First-principles data

Crystal	Space group	Theory	Result
SrRh5As2	Immm	r2SCAN	magnetic moment 0.00 μB/atom
hexagonal molybdenum phosphide	-	r²SCAN, from the Fermi surface	mean plasma energy ħω_p 5.51 eV
Y3Se2S2	C2/m	r2SCAN	e-ph-limited resistivity at 300 K, minimised over current direction 27.20 μΩ-cm
Sc3Si5	P-62m	isotropic Eliashberg theory in r²SCAN	isotropic Migdal–Eliashberg critical temperature 2.0 K